Calculated properties

At the transition-state theory on rev-vdW-DF2//r2SCAN+rVV10 level, the reaction SiH2Cl2(g) → SiHCl2* + H* (dissociative adsorption) at neighbouring atoms of two dimers in one row (bare Si and bare Si) on unpassivated, adsorbate-free Si(001) surface, 2×1 (lateral cell area of 2.36 nm²) (remark: r2SCAN+rVV10 missed its lab check on barriers; the path was followed in a higher electronic state) shows a log10(k/s⁻¹) from the adsorbed state at 800 °C of 11.0 and a log10(k/s⁻¹) from the adsorbed state at 1000 °C of 11.2. According to transition-state theory on HSE06-D3(BJ)//r2SCAN+rVV10, the etch step (*O)3ZrF + HF(g) → (*O)2ZrF2···*OH (HF adding across the Zr-O back bond; Zr in place of the reacting Si atom) on hydroxylated (101) face of α-cristobalite (SiO2) bearing 4.9 Q³ silanols per nm² (1.63 nm² slab model) (remark: r2SCAN+rVV10 missed its lab check on barriers; a lower adsorbed state, with the proton already passed, may exist; a lower path may exist) has a log10(k/s⁻¹) for barrier crossing from the adsorbed state at 25 °C of 6.8, a log10(k/s⁻¹) for barrier crossing from the adsorbed state at 250 °C of 9.5 and a log10(k/s⁻¹) for barrier crossing from the adsorbed state at 600 °C of 10.9.